Simulation summary

## one Zr atom on free-standing monolayer 1H-MoS2 with O in place of both S atoms of one column
r2SCAN+rVV10 results
remark: this method missed its lab check; a lower state that displaces an atom of the sheet isn't counted
E_b at the lowest-energy site, relative to the free atom (positive = bound): 4.11 eV
relative energy of the deepest site (zero: Zr atom in its bulk): 1.85 eV
energy at the most stable site relative to an adatom on the pristine sheet: -1.15 eV

## ordinary Si-Si bond in the interfacial region of SiO2 on relaxed Si0.5Ge0.5(001), 0.7 Å into the Si0.5Ge0.5 from interface 2, total charge 0, reaction: Si-Si + H2O → Si-OH + H-Si
RPBE results
remark: one path at one site in one model; not checked against measurements
forward energy barrier: 1.62 eV
reverse barrier: 1.34 eV
ΔE_rxn: 0.28 eV

## tetragonal GeO2, Cd-for-Ge substitution (Cd_Ge), charge -1, spin 1/2, about D2h symmetry, nucleus: Ge with 6 O at 1.79 to 1.93 Å, 3.48 Å from the atom with the most spin, mean of 4 alike
DD-PBE0 on HSE06 geometries results
remark: the isotropic part lacks core polarization
a_iso(⁷³Ge): 0.65 MHz
anisotropic ⁷³Ge hyperfine coupling constant b (A∥ = a + 2b): -0.04 MHz

## amorphous InGaZnO4 (a-InGaZnO4), Ga atom (bonded to 4 O; 3.88 Å from the defect) at an O vacancy with one H 3.5 Å away (charge -1; as H on metal; the missing O was bonded to 3 In and 1 Zn; the metals nearest to the vacant site are Zn at 1.5 Å, Zn at 1.7 Å, Zn at 1.8 Å, Zn at 2.4 Å and Zn at 3.2 Å)
HSE06 on r2SCAN geometries results
remark: such values missed their lab check; a learned potential made the glass; metals trap two of the electrons, and in HSE06 such forms are almost never as stable as charge +1; includes a lasting rearrangement of the glass
⁷¹Ga NMR quadrupolar coupling parameter C_Q: -9.7 MHz

## α-CaF2, Na-for-Ca substitution (Na_Ca), net magnetization 2 μB (q = +1), 1 μB (q = 0)
HSE results
charge-state transition level (+/0) referenced to the VBM: 0.69 eV
charge-state transition level (+/0) under the CBM: 8.75 eV

## monoclinic HfO2(001) on amorphous SiO2, O atom (bonded to 1 Si at 1.69 Å and 2 Hf at 2.14 to 2.19 Å; 2.7 Å from the defect's centre; 0.1 Å into the monoclinic HfO2 from the interface) at an O vacancy with added N (charge -1; 0.3 Å into the monoclinic HfO2 from the interface) in a stack
HSE06 ΔSCF results
remark: atoms' shifts narrowly missed their lab check; one small model of the interface
O 1s BE shift vs. the same atom without the defect: -0.67 eV

## NH2NH adsorbed on Mo(321) with an Cl precoverage of 7.2 nm⁻², lateral cell area: 1.11 nm²
RPBE//rev-vdW-DF2 results
remark: the same calculation in rev-vdW-DF2 missed its lab check on clean surfaces
formation energy (reference species: NH3(g), H2(g)): 1.33 eV
ΔE_ads relative to the clean surface (positive = weaker adsorption): 0.80 eV

## amorphous Ga-Zn oxide (Ga:Zn = 1:1), O atom (bonded to 3 Ga at 1.83 to 1.98 Å), defect-free, quenched sample 8
LAK on r2SCAN geometries results
remark: such values missed their lab check; a learned potential made the glass
¹⁷O quadrupole coupling constant (C_Q): 4.20 MHz